Calculated properties

Calculations on the reaction Ru(dmbd)(CO)3* + O* → Ru(dmbd)(CO)2* + CO2* on Ru(10-11) (dmbd: 2,3-dimethylbutadiene) with RPBE//rev-vdW-DF2 (remark: only an estimate, as no saddle converged) yield an activation energy relative to the separately adsorbed reactants of 1.55 eV.

Calculations on La-doped tetragonal (P42/nmc) Hf0.5Zr0.5O2 with La on 6.25% of cation sites and compensating vacancies on 1.56% of O sites (epitaxially strained to the (111) plane of the polar phase at +1% biaxial strain, in its own lowest-energy orientation, single Hf15Zr15La2O63 SQS) with HSE06 on r2SCAN+rVV10 geometries (remark: the same calculation in r2SCAN+rVV10 missed its lab check; the tetragonal cell is distorted, and is tetragonal only on average) yield a relative energy with respect to the ferroelectric Pca2_1 film of 10.9 meV per formula unit.

Calculations on tetragonal (P42/nmc) Hf0.75Zr0.25O2 with uncompensated vacancies on 1.56% of the O sites (stress-free, one quasi-random Hf24Zr8O63 cell) with HSE06 (remark: not checked against measurements) yield a min(apc, bpc, cpc) of 5.060 Å, a second-longest pseudocubic lattice parameter of 5.060 Å and a longest pseudocubic lattice parameter of 5.185 Å.

With LDA, we obtain for Be-doped rock-salt MgO (2 Be replacing Mg in 16 formula units) (one quasi-random cell, (001) film clamped to the lattice of TiN, space group P1, pseudocubic axes a ≤ b) (remark: not checked against measurements; includes local shifts around the defects) a mean Mg polar displacement ⟨ua⟩ of 0.028 Å, a site-averaged Mg polar displacement δb of 0.012 Å, a site-averaged Mg polar displacement δc of 0.023 Å and an ionic polarization calculated from formal charges of 19.1 μC cm⁻².

Calculations on an O atom (neighbours Zn at 1.93 Å (which has 4 O), In at 2.01 Å (4 O), In at 2.08 Å (6 O)) in non-crystalline In–Ga–Zn oxide with [In]:[Ga]:[Zn] = 10:1:1 (melt-quench model no. 4, without defects, 1 eV smearing, energy calibration from the experimental ZnO peak position) with r2SCAN with a full core hole (remark: not checked against measurements; a learned potential made the glass) yield a maximum cross-section σ_max of the 1st of 4 O K-edge absorption peaks of 0.91 Mb, a σ_abs at O K-edge peak 2 of 4 of 0.86 Mb, an O K-edge XANES intensity at the top of peak 3 of 4 (as a cross section) of 0.63 Mb and a σ_abs at the 4th of 4 O K-edge maxima of 0.42 Mb.

With HSE06 on r2SCAN geometries, we obtain for an In atom (neighbours O at 2.06, 2.08, 2.12, 2.12 and 2.62 Å; nearest metal Zn at 3.00 Å; 2.59 Å from the defect) at an O vacancy (charge +2; the missing O was bonded to 2 In and 1 Zn; nearest metals In at 2.6 Å, In at 2.6 Å, Zn at 2.9 Å, Ga at 3.1 Å and In at 3.5 Å) in non-crystalline In–Ga–Zn oxide with [In]:[Ga]:[Zn] = 3:1:1 (remark: such values missed their lab check, which had only other elements; a learned potential made the glass; includes a lasting rearrangement of the glass) a quadrupole coupling constant C_Q of ¹¹⁵In of 450 MHz and a quadrupolar asymmetry of 0.27.

Calculations on the gas-phase reaction cyclo[C(CH2CH3)CH2CH2CH2CH2CH] → cyclo[C(CH2CH3)CHCH2CH2CHCH] + H2 with RPBE//PBE0-D3(BJ) (remark: not checked against measurements) yield a molar enthalpy of reaction at 298 K of 88.6 kJ mol⁻¹.

Calculations on w-GaN:Sc with Sc at 25% of cation sites ((0001) film under +1% biaxial strain, one quasirandom Ga36Sc12N48 supercell, lowest of the unconstrained polarization-reversal paths found, 48 f.u. reversed) with HSE06 on r2SCAN+rVV10 geometries yield a computed electronic band gap (at the transition state) of 3.27 eV.

Calculations on wurtzite AlN with Zn on 4.17% of the cation sites and Sn on 4.17% of the cation sites (stress-free, one quasi-random Al44Zn2Sn2N48 cell) with r²SCAN (remark: not checked against measurements) yield an a-axis length of 3.129 Å and a unit-cell parameter c of 5.021 Å.

With r2SCAN+rVV10, we obtain for the band of the symmetric C-H stretch of CH3 bonded to N (2 modes per cell) at the reacting site before the step O-H* + O-SiMe2(NMe2)* → (O)2SiMe2* + HNMe2 (earlier: SiMe2(NMe2)2 binds at O-H and loses NMe2 as HNMe2) on amorphous SiO2 surface with 4.1 OH groups per nm² (supercell cross-section 1.5 nm²) (remark: such values missed their lab check in r2SCAN+rVV10; one small patch, and a learned potential made the glass) an ω_harm (intensity-weighted mean) of 2959 cm⁻¹, a fundamental frequency in the Morse oscillator model of 2787 cm⁻¹ and a harmonic band position after H → D exchange of 2133 cm⁻¹.

With HSE06-D3(BJ)//r2SCAN+rVV10, we obtain for the reaction H* + H* → H2(g) (recombinative desorption) with one atom from each of two neighbouring top atoms that aren't dimerised (SiH-H and SiH-H) on H-covered Ge(001)-2×1, with its top layer of Si (periodic surface cell, 2.56 nm²) (remark: not checked against measurements) a reaction energy to the separated products of 0.28 eV, a surface reaction energy excluding product desorption of 0.25 eV and a desorption energy of the gaseous product of 0.02 eV.

Calculations on the reaction Ti(N(CH3)2)Cl2* → Ti(N(CH3)2)Cl* + Cl* on N/Ti-terminated TiN(100) with rev-vdW-DF2 (remark: this method missed its lab check) yield a forward barrier Ea,fwd, referenced to the adsorbed reactant of 1.02 eV.

With HSE06 ΔSCF on r2SCAN+rVV10 geometries, we obtain for a surface Al atom (bonded to 3 O, and to C of the adsorbate; 0.6 Å above the adsorbate-free surface's top heavy atom; one of 2 alike) beside reacted AlMe3 (split into CH3Al (on O) and 2 × CH3 (on Al)) on clean α-Al2O3(0001) slab (adsorbate coverage of 0.73 per nm²) (remark: its lab check passed, but had no case like this; its calibration, in a metal, may not carry over; other products may be lower) an EB(Al 2p3/2) (adsorbate-free surface E_vac = 0, calibrated to one experimental line) of 77.49 eV.

With scalar-relativistic r2SCAN, we obtain for the strontium–molybdenum neutral-atom pair in isolation (lowest state found, a positive value means Mo is the positive end of the dipole) (remark: the basis may hold a barely bound electron too tightly) a dipole moment at a separation of 0.35 Å of -1.91 D.

With scalar-relativistic r2SCAN, we obtain for the bromine–yttrium neutral-atom pair in isolation (projectile: Y, target: Br at rest, energy: lab frame, scattering: classical, potential: repulsive part, state: lowest found) (remark: not checked against measurements) a nuclear stopping cross-section εn at an incident energy of 211 eV of 518 eV Å², a nuclear stopping cross-section εn at an incident energy of 634 eV of 933 eV Å², a nuclear stopping cross-section εn at an incident energy of 2113 eV of 1610 eV Å² and a nuclear stopping cross-section εn at an incident energy of 6338 eV of 2550 eV Å².

With r2SCAN+rVV10, we obtain for TiO2 (anatase, 8 f.u.) with 1 of the Ti sites occupied by Sr and 1 of the O sites vacant (space group P1, fully optimized lattice, most stable atomic arrangement found) (remark: not checked against measurements; the anatase cell is probably only metastable; the anatase cell is partly reconstructed) an average Ti bond length of 1.895 Å, an effective number of nearest neighbors around Ti of 4.9, an average Sr bond length of 2.493 Å and an effective number of nearest neighbors around Sr of 6.4.